Computed values

At the DFT (r2SCAN) level, the Be–vacancy complex (Be_{B}–Vac_{B}) in cubic BAs (space group F-43m, #216) shows a binding energy (positive if they attract) (Be_B(-1) + v_B(0) → Be_B–v_B(-1)) of 0.22 eV, a binding energy (positive if they attract) (Be_B(-1) + v_B(-1) → Be_B–v_B(-2)) of -0.14 eV and a binding energy (positive if they attract) (Be_B(-1) + v_B(-2) → Be_B–v_B(-3)) of -0.53 eV.
According to r2SCAN with HSE06 band edges, Mg on Pd's site in MgPdPt2O6 (space group Cmmm) (in equilibrium with the phases into which the crystal would decompose) has a formation energy with Fermi level in mid gap of 1.00 eV.
At the hybrid DFT (HSE06) level, a disordered solid solution of ScTa0.75Nb0.25O4 (space group P2/c, #13) shows a theoretical band gap with spin-orbit coupling of 5.41 eV and a theoretical gap bowing of 1.36 eV.
At the r2SCAN with HSE06 band edges level, Cl substituting for O (Cl_{O}) in Bi2 Mg1 O5 (space group Pbca, #61) (site 8c at 0.19 0.55 0.48, in equilibrium with the phases into which the crystal would decompose) shows a formation energy with Fermi level at valence band top (charge +1) of 0.84 eV.
According to DFT (r2SCAN), the (110) surface of Ti2ON (space group P4/mmm) (ending in Ti2ON over Ti2ON) has a work function of 2.48 eV.
According to DFT (r2SCAN), the (101) surface of Sr2SiO3Cl2 (space group I4/m) (ending in Sr over OCl, from the bulk band edges) has an electron affinity of 0.25 eV.
According to DFT (r2SCAN), O16 P5 V2(011) surface (space group P2/c, #13) (terminated by O over O (out of PO), O, P (out of PO) and PO) has a tensile surface stress averaged over directions of 0.5 N/m.
At the r2SCAN with HSE06 band edges level, H in an interstitial position (H_{i}) in Al2 Ga1 N3 (space group Cc, #9) shows a transition level above valence band (+1/-1) of 2.99 eV and a transition level below conduction band (+1/-1) of 1.57 eV.
According to r2SCAN with HSE06 band edges, Sn substituting for In (Sn_{In}) in monoclinic double perovskite Sr2InNbO6 has a unpaired electrons (charge +1) of 0.00, a unpaired electrons (charge 0) of 1 and a unpaired electrons (charge -1) of 0.00.
According to DFT (r2SCAN), the C–F complex (C_{Si}–F_{i}) in 4H-SiC (remark: the host may rearrange around C_Si–F_i(0); C_Si–F_i can rearrange into a lower defect) has a metastable transition level above valence band (0/-1) of 1.01 eV.
At the DFT (r2SCAN) level, a neutral La vacancy defect (Vac_{La}) in B2 La3 N5 (space group P21/c, #14) (site 4e at 0.01 0.11 0.12, La-rich) shows a formation energy of 7.64 eV.
According to DFT (r2SCAN), Heusler Co2TaGa(110) surface (terminated by Co2TaGa over Co2TaGa) has a work function of 4.60 eV.